First-principles data

We ran r²SCAN on PtSe in P42/mmc and found that its formation enthalpy is -0.4 eV atom⁻¹. When Pb1 S4 Sn1 Ta2 in Pmm2 (spin-unpolarized) is calculated with r²SCAN, the theoretical density is 7.88 g/cm3, the atomisation energy per atom is 5.20 eV atom⁻¹ and the N(E_F) is 0.263 per eV per atom. When Br6 Li3 Sb1 in C2/m is calculated with r²SCAN+rVV10, the computed E_gap is 2.7 eV. We ran perturbation theory (r²SCAN) on Ba2 S3 Zn1 in Pnma (temperature: 300, bands: hse06, carriers: holes, doping: 19) and found that its high-frequency dielectric constant used as input to AMSET is 5.0. We ran HSE on Ca4 S5 Sn1 in I4/mmm and found that its computed E_gap is 0.8 eV. When Al1 Au2 in Pnma is calculated with a learned potential, quasi-harmonic to first order, on a structure that the potential relaxed and DFT didn't, the α_L (directional avg., 300 K, ML potential) is 14.4 ppm/°C, the mean Grüneisen constant at room temperature using a machine-learned force field is 2.60, the MLIP-predicted isochoric thermal pressure coefficient at room temperature is 6.44 MPa/K, the linear thermal expansion coefficient along the a axis at room temperature from a machine-learning potential is 13.7 ppm/°C, the linear thermal expansivity parallel to b at room temperature (machine-learned force field) is 18.7 ppm/°C and the α_c (300 K, MLIP) is 10.9 ppm/°C. We ran r²SCAN on F4 H3 Na1 in R32 and found that its computed E_gap is 8.2 eV. We ran r²SCAN on Ga1 Ho2 Ru1 in P4/mmm and found that its average volume per atom is 21 Å³ per atom. When Ga1 S4 Tl1 Y2 in R-3m is calculated with HSE, the total magnetic moment per atom is 0.0 μB per atom. When Ca3 Cu2 P4 Zn2 in P-3m1 is calculated with r²SCAN, the total magnetic moment per atom is 0.0 μB per atom. We ran r²SCAN+rVV10 on In1 Te1 in C2/m and found that its electron density-of-states effective mass is 0.26 m₀, its smallest principal value of the conduction-band effective mass tensor is 0.23 m₀, its electron effective mass in the heaviest direction is 0.37 m₀, its splitting between the lowest and next conduction bands at the conduction band minimum is 0.82 eV, its hole density-of-states effective mass is 1.46 m₀ and its smallest principal effective mass of holes is 0.66 m₀. Experimentally, In1 Te1 (tetragonal, I4/mcm) has an electron mass of 0.09 m_e and a hole mass of 0.26 m_e. When Li1 Zn2 in I4_1/amd is calculated with r²SCAN, for the best-conducting or the mean polarisation, the lowest plasmon energy for the most conductive or the average polarisation is 11.99 eV.